First-principles data

Formula	Symmetry	Theory	Polycrystalline shear modulus in the Voigt-Reuss-Hill approximation [GPa]	VRH-averaged elastic modulus E [GPa]	c11 [GPa]	c12 [GPa]	c13 [GPa]	c33 [GPa]
GaNi6Ta	P-6m2, hexagonal	PET-OMat-S (machine-learned potential)	74.15	197.9	311.3	154.1	129.0	349.4
Mo2Zr3TiC3	P3m1, trigonal	MACE-MPA-0 (machine-learned potential)	45.57	124.0	286.2	97.18	87.30	225.0
ordered Sc0.5In0.5N	P-3m1, trigonal	PET-OMAD-S (machine-learned potential)	117.7	291.8	364.0	105.8	96.51	356.7
PbZnP2	I-42d, tetragonal	PBEsol	33.77	86.24	92.85	50.19	49.43	96.03